At the r²SCAN+SOC level, La2NiZnC (space group P4/mmm) shows a calculated bandgap energy of 0.00 eV.
At the HSE06 level, MoCu3 (space group P63/mmc) shows a density of states within about 0.2 eV of the Fermi energy of 0.532 states/eV per atom.
According to PBEsol, ScNbW4 (space group F-43m, No. 216) has a bulk modulus B of 229 GPa.
At the r2SCAN level, WC-type NbN shows a density of states within about 0.4 eV of the Fermi energy of 0.124 states/eV per atom.
According to HSE06+D3(BJ), WMo2S2Se4 (space group Cm, No. 8) (uniaxial strain ∥ [010]: +1.2%) has a calculated bandgap energy of 1.43 eV.
At the MACE-MPA-0 (machine-learned potential) level, La3In2Si (space group P-3m1, No. 164) shows a volume per atom of 28.8 A^3/atom.
According to optB88-vdW, LaPd2Ga (space group R-3m) has a density of states within about 0.2 eV of the Fermi energy of 0.537 states/eV per atom and an average Fermi velocity of 5.580 10⁵ m/s.
At the r2SCAN level, Cs3RbC4N4 (space group Fmm2, No. 42) shows a highest Γ-point phonon frequency of the simulation cell of 2135 1/cm and a mixing enthalpy with respect to Pmmn RbCN and Pmmn CsCN of 1.215 meV per atom.
At the PBEsol level, hexagonal Mn3Ge (-1.2% isotropic strain within the (11-20) plane) shows a magnetic moment per atom of 1.07 μB per atom. Experimentally, unstrained Mn3Ge (D0_22, I4/mmm) has a saturation moment per atom of 0.23 μB (298 K, composition Mn3.4Ge).
At the SCAN level, Hf2BTe (space group R-3m, No. 166) shows a density of states within about 0.2 eV of the Fermi energy of 0.396 states/eV per atom and an average Fermi velocity of 5.401 10⁵ m/s.
According to LDA, SrMg2AsBi (space group P3m1, No. 156) (cell parameters taken from CaMg2AsBi) has a calculated bandgap energy of 0.67 eV.
According to PBEsol, ilmenite-type NaMnCl3 (-3% isotropic strain within the (11-20) plane) has a maximum local spin moment of 4.426 Bohr magnetons, an E_strained − E_unstrained of 5.850 meV per atom and a mean in-plane stress σ∥ (positive = tensile) of -1.396 GPa.
According to OFR2, TiAgGa2 (space group P4/mmm, No. 123) has a density of states within about 0.2 eV of the Fermi energy of 0.430 states/eV per atom and an average Fermi velocity of 4.925 10⁵ m/s.
According to r2SCAN, CaZn2Ga2N4 (space group Cm, No. 8) has a density of 5.547 g/cm3, a mean NN distance of 2.010 angstrom, a lattice parameter a of 11.39 angstrom, a b-axis lattice constant of 3.235 angstrom, a unit-cell parameter c of 8.134 angstrom and an interaxial angle β in the conventional cell of 133.0 °.
According to LDA, ZrPtNi4 (space group F-43m, No. 216) (pressurized to 5 GPa) has a volume per atom of 12.0 A^3/atom.
At the GLLB-SC level, Zr2PbGeS6Se2 (space group Cm, No. 8) (-0.5% isotropic strain within the (100) plane) shows a calculated bandgap energy of 1.03 eV.